Simulation summary

| formula | theory | net change in energy since the start [eV] |
|---|---|---|
| Si: the Si(001) surface with 1 B, 1 Cl and 2 Si added, structure 1c4535 | PBEsol | -0.39 |